DFT results

[PBE0] O4 Y2 (space group C2/m, No. 12): net moment = 0.00 μB/atom
[r²SCAN] Pt1 Sc1 Sn1 (space group P-62c, No. 190): net moment = 0.00 μB/atom
[HSE] Mg1 Mo2 O4 (space group F-43m, No. 216): net moment = 0.00 μB/atom
[r2SCAN+rVV10] Se8 Sn4 Tl1 (space group R-3m, No. 166): net moment = 0.00 μB/atom